First-principles data

Na3Ce2NpN6 [No. 12] | HSE06 | calculated smallest direct gap 2.46 eV | calculated fundamental gap including spin–orbit effects 2.16 eV | calculated Eg^dir (with SOC) 2.18 eV
RaCe2MnS5 [I4/mcm] | HSE06 | calculated smallest direct gap 2.30 eV
BaCu2CdF8 [No. 97] | r2SCAN | calculated smallest direct gap 2.50 eV
NiPS3 [No. 12] | GW (G₀W₀@r²SCAN) | calculated smallest direct gap 2.37 eV | calculated fundamental gap including spin–orbit effects 2.33 eV | quasiparticle weight at the valence band maximum 0.73 | QP weight at the CBM 0.66 [experiment: optical gap = 1.6 eV (monoclinic), band gap = 1.6 eV (monoclinic, approximate)]